First-principles data

Within HSE06, a complex of Mn substituting for Ga and Be substituting for Ga in GaN (charge +1, spin 1, about Cs symmetry, nucleus: Ga with 4 N at 1.93 to 2.02 Å, 3.2 Å from the atom with the most spin, mean of 2 alike) (remark: the isotropic part lacks core polarization) is found to have a ⁶⁹Ga isotropic hyperfine coupling of 27.5 MHz and a dipolar hyperfine coupling T(⁶⁹Ga) (A∥ = A_iso + 2T) of 1.62 MHz.
Within HSE06, a complex of Ti substituting for Ga and Si substituting for Ga in monoclinic Ga2O3 (charge +1, spin 1/2, on the Ga site with 4 O at a mean 1.84 Å and the Ga site with 6 O at a mean 2.00 Å, about Cs symmetry, nucleus: Ga with 6 O at 1.93 to 2.08 Å, 3.07 Å from the atom with the most spin, mean of 2 alike) (remark: the isotropic part lacks core polarization) is found to have a ⁶⁹Ga isotropic hyperfine coupling of 123 MHz and a dipolar hyperfine coupling T(⁶⁹Ga) (A∥ = A_iso + 2T) of 1.38 MHz.